Formula & Symmetry & System & observed & Functional & Remark & Result \\
\hline
FeB-type BMn(001) & - & slab thickness = 8.1 Å & - & PBEsol & - & average nearest-neighbor distance ⟨d_NN⟩ 1.929 Å; film thickness (nucleus to nucleus) 6.937 Å; shortest interatomic distance 1.703 Å \\
GaInS3 & Cc, No. 9 & - & - & PET-OMAD-S (machine-learned potential) & - & volume per atom 23.8 Å³/atom \\
Cd3SSe2(100) & Imm2, No. 44 & slab thickness = 4.3 Å & - & PBE & - & electron affinity (EA) 3.90 eV \\
Co2NiSi6 & C2/m, No. 12 & neutral O interstitial defect, supercell size: 36 atoms & - & LDA & - & density of states N(E) averaged over approximately E_F ± 0.4 eV 0.217 states/eV per atom \\
Bi2InSbS2Te4 & - & Zr substituting for Bi (site 2 of 2) in a sheet, 1 in 4 & - & r2SCAN+rVV10 & doubtful: it includes the strain energy of another functional's geometry & substitution energy E_sub -2.40 eV \\
Cd2SeTe(11-20) & R3m, No. 160 & slab thickness = 4.5 Å & - & HSE06@PBE & - & calculated band gap 2.61 eV \\
Ag9AuIn2 & P4/mmm, No. 123 & Al substitutional on In, substituted fraction x = 1/4 & - & r2SCAN & - & lattice parameter a 4.168 Å; length of lattice vector c 12.26 Å; ⟨d⟩ from the doped site to its 12 NNs 2.894 Å; relative change in mean atomic volume -1.582 % \\
Pb3Si5 & R3m, No. 160 & - & - & LDA & doubtful: it includes the strain energy of another functional's geometry & formation energy from the elements 0.35 eV atom⁻¹ \\
Mg2TiGeO6 & R3 & neutral O vacancy (site 1 of 2), 40-atom cell, from the pure elements & - & PBE & - & E_f 4.35 eV \\
BrCl3Li4 & R-3m, No. 166 & neutral Li-site vacancy (next to 6 Cl), relative to the pure elements, supercell of 32 atoms & - & PBE+D3 & doubtful: it includes the strain energy of another functional's geometry & E_f 4.35 eV \\
zinc-blende GeSn(110) & - & 6.5 Å film with H-terminated surfaces & - & r2SCAN & - & calculated minimum direct band gap 1.544 eV \\
AgAl & R-3m & neutral Ag interstitial, 32-atom cell, Ag-rich & - & PBEsol & - & E_f 2.55 eV \\
HfO4Zr & P-4m2, No. 115 & neutral Hf-on-Zr antisite, supercell size: 48 atoms & - & r2SCAN & - & calculated largest eigenvalue gap in the neighborhood of the Fermi level 4.884 eV; calculated energy gap between occupied and unoccupied states 4.884 eV \\
Mo2Se8TaW & Pmm2, No. 25 & neutral W-on-Mo antisite (site 1 of 2), supercell size: 24 atoms & - & optB88-vdW & doubtful & density of states N(E) averaged over approximately E_F ± 0.4 eV 0.266 states/eV per atom \\
AlInO3(100) & C2/m, No. 12 & slab thickness = 18.9 Å & - & PBE0@PBE & - & calculated band gap 4.82 eV \\
Al5AsIn2P2Sb4 & Cm, No. 8 & - & - & PBE+D3(BJ) & - & calculated band gap 0.54 eV \\
Ge3Si2Sn(010) & Imm2, No. 44 & 6.1 Å film with H-terminated surfaces & - & LDA & - & calculated minimum direct band gap 1.119 eV \\
InGaAl2N4 & P-42m & Ge substituting for Ga, under +1% of biaxial strain in the (001) plane, 1 in 4 & - & PBEsol & doubtful & substitution energy E_sub 1.82 eV \\
HfO2 & P42/nmc, No. 137 & - & HfO2 (amorphous): band gap = 5.7 eV (electron energy loss spectroscopy) & HSE06 & - & calculated largest eigenvalue gap in the neighborhood of the Fermi level 6.322 eV; calculated energy gap between occupied and unoccupied states 6.322 eV \\
Ga3InS4 & P3m1, No. 156 & Sb substitutional on S (site 1 of 4), substituted fraction x = 1/16 & - & PBE+D3(BJ) & - & lattice parameter a 3.649 Å; length of lattice vector c 16.02 Å; ⟨d⟩ from the doped site to its 3 NNs 2.826 Å; relative change in mean atomic volume 2.690 % \\
CuHfZr(100) & I4mm, No. 107 & slab thickness = 7.9 Å & - & PBEsol & - & surface energy σ 2.16 J/m2 \\
MgO5Zn4 & R3m, No. 160 & - & - & revPBE & - & C13 72.91 GPa; C33 209.3 GPa; C44 32.52 GPa; Hill-averaged Poisson ratio 0.355 \\
SnSi3 & Fmm2 & (010) surface, 4.8 Å film, hydrogen-capped & - & PET-MAD-S 1.6 (machine-learned potential) & - & excess energy per unit surface area vs. the bulk and free H2 molecules 0.372 J/m2 \\
As2Ga2Sr & P2/m, No. 10 & - & - & PBE+D3 & - & calculated largest eigenvalue gap in the neighborhood of the Fermi level 0.256 eV; calculated energy gap between occupied and unoccupied states 0.256 eV \\
Co3Ir & P63/mmc, No. 194 & Zn substitutional on Ir, substituted fraction x = 1/6 & - & PBE & - & lattice parameter a 5.131 Å; length of lattice vector c 4.127 Å; ⟨d⟩ from the doped site to its 12 NNs 2.567 Å; relative change in mean atomic volume -0.190 % \\
AlIr & R-3m & neutral H interstitial, 32-atom cell, Al-rich & - & r2SCAN & - & E_f 0.82 eV \\
MoSTe & Cm, No. 8 & sheet, 1-layer slab & - & PBE+D3(BJ) & - & average nearest-neighbor distance ⟨d_NN⟩ 2.502 Å; thickness t measured between outermost atomic centres 3.723 Å; lattice parameter a 3.324 Å; lattice parameter b 5.705 Å \\
LaO4Sb(010) & Pbcn, No. 60 & slab thickness = 12.9 Å & - & PBE & doubtful: it includes the strain energy of another functional's geometry & surface energy σ 0.92 J/m2 \\
H4NF & P63mc & (10-10) surface, 3.8 Å film & - & PW91 & doubtful: it includes the strain energy of another functional's geometry & surface energy σ 0.17 J/m2 \\
Hf3ZrO8 & Amm2 & neutral O vacancy (site 4 of 6), 24-atom cell, from the pure elements & - & PBE & - & E_f 5.91 eV \\
Ge2Si3Sn & P3m1, No. 156 & As substitutional on Ge (next to 4 Si), at a (0001) biaxial strain of +1% (ordered structure's axes), site fraction 1/8 & - & PBEsol & doubtful & net spin magnetisation per cell 0.293 μ_B; maximum atom-resolved spin moment 0.018 μ_B \\
CdMgO6Zn4 & P3m1, No. 156 & neutral O-site vacancy (site 3 of 6), relative to the pure elements, supercell of 36 atoms & - & PBEsol & - & E_f 3.89 eV \\